| Formula | Symmetry | System | Method | Result |
|---|---|---|---|---|
| GaCu2BS4 | I-4 | ε_[100] = +1.5%, uniaxial | HSE06 | theoretical energy band gap 3.1 eV |
| KCoTe2 | R3m | - | r2SCAN | volume 27 Å³/atom |